DFT results

We ran LAK on r²SCAN geometries on a Ga atom (bonded to 4 O; 2.67 Å from the defect) at interstitial H (charge -1; as a hydroxyl; nearest metals Zn at 2.6 Å, Zn at 2.6 Å, Zn at 2.6 Å, Ga at 2.7 Å and Zn at 2.7 Å) in In-Ga-Zn oxide (amorphous, 1:3:6 metal atomic ratio) (remark: such values missed their lab check; a learned potential made the glass; metals trap two of the electrons, and in HSE06 such forms are almost never as stable as charge +1; includes a lasting rearrangement of the glass) and found that its quadrupole coupling C_Q of ⁷¹Ga is -17.3 MHz.